DFT results

According to r2SCAN+rVV10, HF-covered hexagonal La<sub>2</sub>O<sub>3</sub>(0001) (7.5 HF per nm², starting from the bare surface) (1.20 nm² surface cell) (remark: a rebuilt layer, which a real surface needn't reach; from a provisional projection) has a mean H-O ICOHP (added H bonded to 1 O) of -9.38 eV and a mean H-O bond order ICOBI (added H bonded to 1 O) of 0.85.
According to r2SCAN+rVV10, a rearranged form of fluorinated monoclinic HfO2(-111), with F, after adsorbing 4.6 HF per nm² (1.31 nm² cell) (remark: a rebuilt layer, which a real surface needn't reach; from a provisional projection) has a mean H-O ICOHP (added H bonded to 1 O) of -8.87 eV and a mean H-O bond order ICOBI (added H bonded to 1 O) of 0.70.
According to r2SCAN+rVV10, SrO-terminated tetragonal SrTiO<sub>3</sub>(001), hydroxylated and reconstructed, with bridging OH (two Sr each) and lattice OH, plus 0.8 adsorbed HF per nm² (1.21 nm² surface cell) (remark: a rebuilt layer, which a real surface needn't reach; from a provisional projection) has a mean H-O ICOHP (added H bonded to 1 O) of -8.65 eV and a mean H-O bond order ICOBI (added H bonded to 1 O) of 0.67.
According to r2SCAN+rVV10, the initially bare Cu<sub>2</sub>O(111) surface at HBr coverage of 7.3 nm⁻² (1.24 nm² surface cell) (remark: a rebuilt layer, which a real surface needn't reach; from a provisional projection) has a mean H-O ICOHP (added H bonded to 1 O) of -9.03 eV and a mean H-O bond order ICOBI (added H bonded to 1 O) of 0.75.